DFT results

TiCo3B in Pm-3m, on the lattice of ZrCo3B by DFT (r2SCAN) (remark: doubtful) -> density of states N(E) averaged over approximately EF ± 0.2 eV 0.569 states/eV per atom, spin polarisation in the vicinity of the Fermi level 29.04 %, maximum site-projected spin moment 1.296 μB